Simulation summary

ωB97X-D3(BJ) predicts that the first-order saddle point on the gas-phase ligand-exchange pathway from GaH(CH3)2 + AlH3 to GaH2(CH3) + AlH2(CH3) (singlet pathway, elementary step 2 of 2) has a Ga–C separation for the bond that undergoes scission in the reaction of 3.15 angstrom, a Ga-C MBO (bond broken on reaction) of 0.06, an Al–H separation for the bond that undergoes scission in the reaction of 1.87 angstrom, an Al-H MBO (bond broken on reaction) of 0.29, a separation of the gallium and hydrogen atoms between which the reaction forms a bond of 1.64 angstrom and a MBO of the Ga–H bond that forms in the reaction of 0.64.
RPBE//r2SCAN+rVV10 gives the reaction O-H* + NbF5 → O-NbF4* + HF (first ligand exchange) on α-cristobalite SiO2(101) with 4.9 single silanols per nm² (1.63 nm² cell) (remark: r2SCAN+rVV10 missed its lab check on barriers; the path ends above the lowest product, and the step's own rise may be far lower) an overall barrier for reaction and desorption, taken as the largest uphill energy difference from any earlier to any later state of 0.83 eV.
BEEF-vdW on rev-vdW-DF2 geometries predicts that an ordered monolayer of the sulfonic acid C8H18O3S (R-SO3H → RSO3* + H*, R = octyl, H* on a surface anion) on clean RuO2(110) (remark: not checked against measurements; r2SCAN+rVV10's magnetism here may be an artefact; a small difference, which magnifies errors; at one density or more, not every molecule is bonded to the surface; at one density or more, protons moved, so the layer isn't quite the equation's product; at one density or more, without spin, though the layer may be magnetic) has an energy change per molecule added on taking the packing density from 3.40 to 5.10 per nm² (negative if energy is released) of -0.9 eV.
r2SCAN meta-GGA predicts that a Zn atom (with a share of the trapped electrons; neighbours O at 1.92, 1.95 and 2.33 Å; nearest metal In at 2.51 Å; 2.68 Å from the defect) at interstitial H (charge -1; as a hydroxyl; nearest metals Zn at 2.5 Å, Zn at 2.6 Å, Zn at 2.7 Å, Zn at 2.7 Å and In at 2.9 Å) in amorphous In-Zn oxide (In:Zn = 1:3) (remark: not checked against measurements; a learned potential made the glass; it may ionize in a larger cell; metals trap two of the electrons, and in HSE06 such forms are almost never as stable as charge +1; includes a lasting rearrangement of the glass; without the cell's charged background, about 0.2 eV higher per unit of positive charge; with the core hole its sign may differ) has a Zn 1s binding energy shift without final-state effects, relative to the Zn average in the defect-free film of 0.84 eV and a Zn 1s binding energy shift in the initial-state approximation, relative to the same atom without the defect of 0.55 eV.
harmonic transition-state theory on optB88-vdW//rev-vdW-DF2 gives CH3CH(CH3)OH* → CH3C(CH3)OH* + H* on Rh(111) precovered with 9.9 F/nm² (slab area 1.01 × 10⁻¹⁴ cm² per cell) (remark: the same calculation in rev-vdW-DF2 missed its lab check on clean surfaces' barriers; the barrier may be too high, as the path starts above the reactants' lowest state; only an estimate, as no saddle converged; may be too fast, as any rise to the separated fragments isn't counted) a log10(kf/s⁻¹) at 200 °C of 1.0, a log10(kf/s⁻¹) at 300 °C of 3.1 and a log10(kf/s⁻¹) at 400 °C of 4.6.
HSE06 hybrid DFT gives the (Ga(As)–B(Ga)) defect complex in GaAs (gallium arsenide) (lowest-energy structure taken separately for each charge) (remark: it may have changed its form; a charge isn't stable at this strain) a formation energy relative to the unstrained crystal at -2% biaxial strain in the (001) plane, most stable orientation, defect charge +1, Fermi energy at the valence band edge of -112 meV.
RPBE//r2SCAN+rVV10 predicts that the reaction ZnEt2 → ZnEt* + Et* (dissociative adsorption) on bare Cu2O(111) (simulation box cross-sectional area: 1.24 nm2) (remark: r2SCAN+rVV10 missed its lab check on barriers; the reference surface relaxed to a lower form) has a barrier height ΔE‡ referenced to the adsorbed reactant state of 0.47 eV, a barrier height measured from the separated reactants of 0.32 eV and a ΔE‡_rev of 0.14 eV.
r2SCAN-D4//ωB97X-D3(BJ) predicts that neutral THF loss from gaseous Mo(CO)5(thf) upon electron attachment to give Mo(CO)5⁻ (thf: tetrahydrofuran) (remark: not checked against measurements) has a thermodynamic threshold energy at 0 K of -1.01 eV.
r2SCAN meta-GGA predicts that a Zn atom (bonded to 4 O at 1.94 to 2.11 Å) in Ga-Zn-O in the amorphous phase (Ga:Zn at. ratio 1:1) (no defects, quench #6) (remark: such values missed their lab check; a learned potential made the glass; the sign means little, as η is near 1) has a ⁶⁷Zn C_Q of -20.8 MHz and a η (EFG) of 0.91.
transition-state theory with Eckart tunneling on ωB97M-V//ωB97X-D3(BJ) gives the addition reaction WOF4 + H2S → W(OH)(SH)F4 in the gas phase (remark: not checked against measurements; may be far slower at low pressure) a log10 of the per-collision reaction probability at 100 °C in the high-pressure limit of -19.1, a log10 of the per-collision reaction probability at 200 °C in the high-pressure limit of -16.0, a log10 of the per-collision reaction probability at 300 °C in the high-pressure limit of -13.9 and a log10 of the per-collision reaction probability at 400 °C in the high-pressure limit of -12.4.
PW6B95-D3(BJ)//ωB97X-D3(BJ) predicts that the gas-phase ligand exchange TaI5 + TiCl4 → TaClI4 + TiCl3I (remark: not checked against measurements) has an enthalpy change at 298 K from the separated reactants to the singlet activated complex of step 2 of 2 of -31.6 kJ mol⁻¹.
GGA-PBEsol predicts that the band of the rock of CH3 bonded to three Mo (mixed with the symmetric Mo-C stretch of CH3 bonded to three Mo; the lower in wavenumber of 2 such; one mode per cell) at the reacting site after the step GaMe3 → GaMe2* + Me* on bare Mo(110) surface (computational cell 1.1 nm² in area) (remark: such values missed their lab check in r2SCAN+rVV10; the product may have lower forms) has a harmonic vibrational frequency of 367 cm^-1.
transition-state theory on r2SCAN+rVV10 gives a single Mn_ad on Si(111) with all top-layer Si atoms singly F-terminated (remark: this method missed its lab check on barriers; functionals disagree on its spin; an idealized termination) a single-path hopping rate in the most favorable direction at 25 °C of 2.8e+09 s⁻¹, a single-path hopping rate in the most favorable direction at 100 °C of 1.1e+10 s⁻¹ and a single-path hopping rate in the most favorable direction at 250 °C of 4.9e+10 s⁻¹.
HSE06 on r2SCAN geometries predicts that an O atom (bonded to 2 In and 1 Ga; 2.45 Å from the defect) at an O vacancy holding two H (charge +2; as one H on metal and a hydroxyl; the missing O was bonded to 4 In; nearest metals In at 2.1 Å, In at 2.2 Å, In at 2.5 Å, In at 2.6 Å and Ga at 3.6 Å) in amorphous In-Ga oxide (In:Ga = 2:1) (remark: such values missed their lab check; a learned potential made the glass) has a ¹⁷O QCC (C_Q) of 4.40 MHz.
harmonic transition-state theory on r2SCAN+rVV10//rev-vdW-DF2 gives the reaction Al(N(CH3)2)(Cp)* → Al(N(CH3)2)* + (Cp)* on Al-terminated D023-ZrAl3(110) (remark: the same calculation in rev-vdW-DF2 missed its lab check on barriers) a log10(kf/s⁻¹) at 200 °C of 6.5, a log10(kf/s⁻¹) at 300 °C of 7.6, a log10(kf/s⁻¹) at 400 °C of 8.4 and a log10 kb (s⁻¹ per site, unit coverages) at 300 °C of 11.1.
a mean-field microkinetic model on rev-vdW-DF2 (worse than guessing on published processes) predicts that thermal ALD of CuAl on Al/Cu-terminated η2-CuAl(001) (axes b < c < a) from [Cu(iPr-amd)]2, then Al(N(CH3)2)3, then H2 (doses: 10 Pa for 2 s then 100 Pa for 10 s then 100 Pa for 10 s, with 5 s purges, iPr-amd: N,N'-diisopropylacetamidinate) (remark: this model missed its lab check; growth from the precursor alone may be false; the precursor already loosens a ligand as it lands; the model has no sink for the precursor's carbon, so any that stays limits growth; the cycles deposit an excess of the co-reactant's metal, with solid AlN favoured; the co-reactant alone keeps depositing its own metal; not yet steady) has a net Al deposition per ALD cycle at 200 °C of 720 atoms/nm² and a net Cu deposition per ALD cycle at 200 °C of 0.0096 atoms/nm².
r2SCAN-D4//ωB97X-D3(BJ) gives Sb(N(CH3)2)3(g) + HCl(g) → Sb(N(CH3)2)2Cl(g) + HN(CH3)2(g) a H(products) − H(reactants) at 298 K of -86.0 kJ mol⁻¹.
transition-state theory on r2SCAN+rVV10 predicts that the reaction P=O + HCl → P(Cl)-OH of one molecule with one P=O bond in PSG with a 1:8 P:Si atomic ratio (modeled as Si32P4O74) (for one 1.45 Å bond taken as typical, with the attacked P fourfold coordinated by O at 1.45, 1.55, 1.55 and 1.59 Å and the doubly bonded O 1-fold coordinated by P) (remark: not checked against measurements; the glass is a bond-switching model; rough, as the saddle's unstable mode wasn't resolved; no tunnelling or back reaction) has a log₁₀ A (pre-exponential factor A in s⁻¹, with zero-point correction, 900 °C) of 12.3.
RPBE on rescaled r2SCAN geometries gives C trapped at a vacancy of N in Nb2N (space group P-31m) (the lowest of the inequivalent N sites, C next to 6 Nb, including the vacancy's formation, C taken from CH4 with release of H2, removed N referred to the pure element) (remark: not checked against measurements) a heat of solution without zero-point correction of 2.02 eV and a ZPE-corrected solution energy (ZPE from r2SCAN) of 1.48 eV.
rev-vdW-DF2 gives the band of the Mo-Cl stretch of Cl bonded to Mo (one mode per cell) at the reacting site after the step MoOCl4 → MoOCl3* + Cl* on bare Ir(111) surface (computational cell 1.0 nm² in area) (remark: not checked against measurements; the product may have lower forms) an integrated IR absorption intensity per cell, polarised along the surface normal of 15 km/mol.
r2SCAN+rVV10//rev-vdW-DF2 predicts that H2O on ruthenium(0001) with a Me-amd precoverage of 3.1 per nm² (1.59 nm² cell, Me-amd: N,N'-dimethylacetamidinate) (remark: the same calculation in rev-vdW-DF2 missed its lab check on clean surfaces) has an adsorption energy (negative values indicate binding) of -0.56 eV.
B2GP-PLYP-D3(BJ)//ωB97X-D3(BJ) gives the gas-phase dissociative ionization e⁻ + TePhCl → TeCl⁺ + Ph + 2 e⁻ (remark: not checked against measurements) a thermodynamic threshold energy at 0 K of 11.59 eV.
HISS predicts that an O dangling bond (backed by one Hf) with added H near the interface of amorphous HfO2 on monolayer WS2 (2.0 Å into the a-HfO2 from interface 1) (remark: one site in one model; a lower structure may be missing; not checked against measurements) has a binding energy of H relative to a free H atom (positive if bound), charge state 0 before and after binding of 5.32 eV, an Eb relative to an isolated H atom (positive if bound), EF at the valence-band maximum of monolayer WS2 of 4.78 eV, a binding energy of H relative to the free atom (positive = bound), Fermi energy at the gap centre of monolayer WS2 of 4.79 eV and a binding energy relative to a free H atom, positive if bound, Fermi level at the conduction-band bottom of 1L WS2 of 3.72 eV.
r2SCAN-D4//rev-vdW-DF2 gives solid Sr(C5Me5)2(thf)2 (molecular solid, space group: C2/c, formula units per primitive cell: 4) (remark: the same calculation in rev-vdW-DF2 missed its lab check on differences between like compounds; melting and decomposition are ignored; this method overstates metal-organics' vapor pressures, on average over tenfold) a vapour pressure at 25 °C expressed as log₁₀(p/Pa) of -8.5, a vapour pressure at 225 °C expressed as log₁₀(p/Pa) of 2.4, a vapour pressure at 275 °C expressed as log₁₀(p/Pa) of 3.9, a vapour pressure at 325 °C expressed as log₁₀(p/Pa) of 5.1 and a temperature for a sublimation pressure of 1 Torr of 490 K.
r2SCAN ΔSCF on r2SCAN+rVV10 geometries predicts that an O atom (bonded to 2 Si of the surface; O-surface Si 1.62 to 1.63 Å) of reacted O3 (split into 2 × O (on Si) and O (on Ge and Si)) on Si0.5Ge0.5(100)-2×1 with 1 ML of Cl (one on every dimer atom) (coverage 0.82 × 10¹⁴ cm⁻²) (remark: not checked against measurements; one random arrangement of the alloy; other products may be lower) has an O 1s core-level shift (CLS) from O bonded to O in the free O3 molecule of -4.62 eV, an initial-state term of ΔEB(O 1s) relative to O bonded to O in gaseous O3 of -1.93 eV and a ΔBE_final-state(O 1s) relative to O bonded to O in O3(g) of -2.69 eV.
r2SCAN on HSE06 geometries gives the (H(i)–W(Hf)) defect complex in ordered Hf0.5Zr0.5O2 (space group Pc) (polar orthorhombic phase, Hf and Zr in alternate (001) planes, charge 0, spin 1/2, about C1 symmetry, nucleus: Hf with 7 O at 2.04 to 2.28 Å, 3.82 Å from the atom with the most spin) a site spin magnetisation (Voronoi-cell integration) of 0.004 electrons.
r2SCAN with half a core hole predicts that an O atom (neighbours Ga at 1.84 Å (which has 4 O), Zn at 1.87 Å (4 O), Zn at 1.99 Å (4 O); 2.63 Å from the defect) at an O vacancy (charge +2; the missing O was bonded to 1 Ga and 2 Zn; nearest metals Zn at 2.1 Å, Ga at 2.5 Å, Zn at 2.5 Å, Ga at 2.6 Å and Ga at 3.7 Å) in Ga-Zn-O in the amorphous phase (Ga:Zn at. ratio 1:2) (1 eV broadening, energies calibrated against the measured ZnO peak) (remark: such values missed their lab check; a learned potential made the glass) has a rising-edge energy at 0.25 Mb in the O K-edge absorption spectrum of 532.22 eV, a center of mass of the O K-edge XAS spectrum between 528 and 548 eV of 538.95 eV, a X-ray absorption peak energy Ep (O K edge, 1st of 3 peaks) of 536.4 eV, an E_peak (O K-edge XAS, 2nd of 3 peaks) of 544.0 eV and an E_peak (O K-edge absorption, peak 3 of 3) of 547.5 eV.
ωB97M-V/SMD//B3LYP-D4 predicts that the H3O⁺ acid hydrolysis of the Si-H bond in Si(SiH3)F2-H in aqueous solution (Si cluster model) (microsolvated by 3 extra waters, 1 mol/L etchant, associative route) (remark: this method missed its lab check; in ωB97M-V/SMD it lies below a neighboring minimum, so is no barrier from that side; probably too high, as the hydronium must stay beside the bond) has a Gibbs free energy of the second transition state (H transfer) relative to the separated reactants at 25 °C of 64.6 kJ mol⁻¹.
r2SCAN meta-GGA gives an In atom (bonded to 5 O; 3.51 Å from the defect) at interstitial H (charge -1; as H on metal; nearest metals In at 1.9 Å, In at 2.0 Å, Zn at 2.7 Å, In at 2.9 Å and In at 3.5 Å) in amorphous In-Zn oxide (In:Zn = 5:1) (remark: such values missed their lab check, which had only other elements; a learned potential made the glass; usually not the lowest form at this charge; includes a lasting rearrangement of the glass; the sign means little, as η is near 1) an indium-115 quadrupolar coupling C_Q of -98 MHz and a η (EFG) of 0.92.
r2SCAN on r2SCAN+rVV10 geometries predicts that a free-standing (111) film of 6 cation layers cut from monoclinic (P21/c) Hf0.5Zr0.5O2 (Hf and Zr in alternate planes, bare, doped with 1 Sr for Hf and 1 O vacancy per 49 Å² cell, dopants in the middle layers) (remark: not checked against measurements) has a dissolution energy of rocksalt SrO with displaced host cations forming monoclinic HfO2 of 1.418 eV per Sr and an absolute value of the change in the vacuum potential jump on dopant incorporation of 0.35 eV.
r2SCAN+rVV10 gives the polar Pca2₁ phase of HfO2 with 6.25 cat.% Lu and compensating vacancies on 1.56% of O sites (Hf30Lu2O63 SQS supercell, one configuration, matched to the polar phase's (111) plane at 0% biaxial strain, own lowest-energy orientation) (remark: not checked against measurements) a shortest axis of the pseudocubic unit cell of 5.029 angstrom, a bpc (apc ≤ bpc ≤ cpc) of 5.074 angstrom and a long-axis lattice parameter of the pseudocubic cell of 5.234 angstrom.
HISS predicts that the point defect Zn(Ga) in β-gallium oxide (space group C2/m) (on Ga bonded to 4 O at 1.84 Å on average, magnetization 1 μB per cell at charge 0 and 0 μB per cell at charge -1, not the lowest-energy form at charge -1) has a ΔQ (0/-1) of 2.91 amu^½ Å and a ΔR_max between charge states 0 and -1 of 0.22 angstrom.